DFT results

r2SCAN+rVV10 run on Na4ICl3 (P2/c) finished: formation energy = -1.9 eV per atom